Computed values

The reaction O-H* + Co(iPr-amd)2 → O-Co(iPr-amd)* + HiPr-amd (first ligand exchange; iPr-amd = N,N'-diisopropylacetamidinato) on alpha-cristobalite SiO₂ (101) surface, single silanol coverage 4.9 /nm² (surface cell area 1.63 nm²) was studied in rev-vdW-DF2//r2SCAN+rVV10 (remark: r2SCAN+rVV10 missed its lab check on barriers; a spin crossing wasn't calculated; its electronic state is in doubt), where its activation barrier (from the adsorbed state) equals 0.80 eV.